Simulation summary

Mo1 S8 Ta1 W2 in P-6m2, #187 by GFN1-xTB (tight binding) → D(E) averaged from about 0.4 eV below to about 0.4 eV above E_F 0.231 states/eV per atom
As2 Mo1 Nb1 in P-3m1, #164 by GGA-PBE → D(E) averaged from about 0.4 eV below to about 0.4 eV above E_F 0.461 states/eV per atom